## otherwise uncovered silicon (001) surface with 2×1 periodicity, reaction CH2* → CH* + H* (decomposition of an adsorbed fragment; the group's H moves to a surface Si atom that is bonded to its site) bridging neighbouring atoms of two dimers in one row (Si and Si), surface cell area 2.36 nm²
transition-state theory on RPBE//r2SCAN+rVV10 results
remark: r2SCAN+rVV10 missed its lab check on barriers; a state with two lone dangling bonds may have a lower, spin-polarized form
log10 of the rate constant in s⁻¹ at 400 °C: 0.4
log10 of the rate constant in s⁻¹ at 600 °C: 3.4
log10 of the rate constant in s⁻¹ at 800 °C: 5.3
log10 of the rate constant in s⁻¹ at 1000 °C: 6.6

## a-InGaZnO4 model prepared by cooling at 3 K/ps, Zn atom (bonded to 4 O; to 5 O without the defect; 3.81 Å from the defect) at an O vacancy holding one H (charge -1; as H on metal; the missing O was bonded to 2 In, 1 Ga and 1 Zn; nearest metals In at 1.3 Å, In at 2.1 Å, Ga at 2.3 Å, Zn at 2.7 Å and Ga at 3.4 Å)
r2SCAN results
remark: such values missed their lab check; a learned potential made the glass; metals trap two of the electrons, and in HSE06 such forms are almost never as stable as charge +1
⁶⁷Zn quadrupolar coupling constant C_Q: -23.4 MHz
electric field gradient asymmetry parameter: 0.63

## an adatom of Ni on free-standing monolayer InSe
HSE06 results
remark: the same atoms are lower as another defect; not checked against measurements
binding energy of the free neutral atom to the sheet (positive if bound): 1.44 eV

## Si3N4/Si(001) interface, N atom (bonded to 3 Si at 1.75 to 1.79 Å; 2.9 Å from the defect's centre; 2.9 Å into the amorphous Si3N4 from the interface) at interstitial H (charge +1; 1.5 Å into the amorphous Si3N4 from the interface) in a stack
HSE06 ΔSCF results
remark: atoms' shifts narrowly missed their lab check; one small model of the interface
N 1s CLS vs. mean BE inside defect-free a-Si3N4: 0.85 eV

## CSL Σ3 asymmetric tilt grain boundary (331)/(5 5 11), common axis [1-10], in fcc aluminum
r2SCAN results
r_max of interstitial sites (site centre to nearest nucleus): 2.14 Å

## perovskite-type BaTiO3 co-doped on the Ti sublattice with 1 Mg and 2 Ta per 8 formula units, most stable configuration found, fully relaxed, monoclinic Cm, pseudocubic a ≤ b ≤ c
r2SCAN+rVV10 results
remark: not checked against measurements
unit cell parameter a: 4.027 Å
unit-cell dimension b: 4.036 Å
unit cell parameter c: 4.036 Å
volume per formula unit: 65.61 Å3
mean metal–anion–metal bridging angle between octahedra: 174.8 degrees
greatest deviation of any interaxial angle from 90°: 0.1 degrees

## Ta2C (P-3m1), Si migration by the vacancy mechanism, on Ta's site, paired with a vacancy of Ta
optB86b-vdW on r2SCAN geometries results
remark: not checked against measurements
binding energy of the solute–vacancy pair (positive values mean binding): 0.98 eV

## Ir (Fm-3m), interstitial Cl, most stable site, Cl next to 4 Ir, Cl taken from HCl with release of H2
r2SCAN results
remark: not checked against measurements; the small cell strains the interstitial, raising its energy
dissolution energy neglecting zero-point vibrations: 9.24 eV
dissolution energy including zero-point vibrational energy: 9.28 eV